Calculated properties

## clean Mo(110), surface Mo atom (bonded to 10 Mo, and to Cl of the adsorbate; 0.1 Å above the adsorbate-free surface's top heavy atom; one of 7 alike) beside the adsorbed product of the step MoCl4* → MoCl3* + Cl* (earlier: MoCl5 dissociates at its bond to Cl), coverage = 0.89/nm2
r2SCAN on r2SCAN+rVV10 geometries results
remark: the product may have lower forms
Bader charge on Mo in the ground state: 0.08 e
Bader charge on Mo in the core-hole state, including the charge of the hole: -0.34 e
range of initial-state Mo 3d5/2 core-level shifts among like atoms (max − min): 0.16 eV